Simulation summary

At the r²SCAN level, the (103) surface of ZrTa2C3 [Immm] shows a non-dissociative H2 adsorption energy with the r2SCAN functional of -0.17 eV.
According to r²SCAN, the (010) surface of TiRuO4 [Cmmm] has a non-dissociative H2 adsorption energy with the r2SCAN functional of -0.14 eV.
According to r²SCAN, Sc4ZrN5 (010) [Immm, no. 71] has a non-dissociative H2 adsorption energy with the r2SCAN functional of -0.10 eV.
According to r²SCAN, Sc4Ga2O (001) [I4/mmm, no. 139] has a non-dissociative H2 adsorption energy with the r2SCAN functional of -0.24 eV.